DFT results

## hexagonal NaHg2 [P6/mmm, no. 191]
r2SCAN results
real permittivity ε′ at 633 nm: -3.5
imaginary permittivity ε″ at 633 nm: 15